Calculated properties

FeNaO2(11-20) in #166, t_film = 8.6 Å
functional: RPBE
net magnetization: 0.5 μB/atom

FeB-type MnB(001), t_film = 8.1 Å
functional: rev-vdW-DF2
net magnetization: 0.8 μB/atom

NbMn, (010) film, about 11 Å thick ({110} on the underlying cubic axes), with Fe for the outermost Mn
functional: GGA-PBE
net magnetization: 0.4 μB/atom

W3Fe in #225
functional: GGA-PBE
net magnetization: 0.5 μB/atom

Zn3Eu(110) in #225, t_film = 4.7 Å
functional: GGA-PBEsol
net magnetization: 1.8 μB/atom

Ni3Co5Nb3 in #8
functional: GGA-PBE
net magnetization: 0.2 μB/atom

AgCo in #166
functional: GGA-PBE
net magnetization: 0.9 μB/atom

LiCoF4 in P21/c, (010) surface, 7.2 Å film
functional: GGA-PBE
remark: not the ground state; doubtful
net magnetization: 0.4 μB/atom

Fe4B3 in C2/c, (001) surface, 3.7 Å film
functional: GGA-PBE
net magnetization: 1.0 μB/atom

FeB(001) in #63, t_film = 8.9 Å
functional: DFT-LDA
net magnetization: 0.6 μB/atom

GdZnSi in P-6m2, (11-20) surface, 4.1 Å film
functional: GGA-PBEsol
net magnetization: 2.5 μB/atom

AgP2VSe6 in #5, 2D form, 1-layer slab
functional: r2SCAN+D3(BJ)
net magnetization: 0.2 μB/atom

SnNiTl2Te4(100) in #121, t_film = 12.5 Å
functional: GGA-PBEsol
net magnetization: 0.1 μB/atom

NiBr2 in #166, 2D form, layer count 2
functional: PBE+D3(BJ)
net magnetization: 0.7 μB/atom

VFeLiO4 in #63
functional: DFT-LDA
net magnetization: 0.6 μB/atom

Ir2MnTiBr12 in #5
functional: vdW-DF-cx
net magnetization: 0.3 μB/atom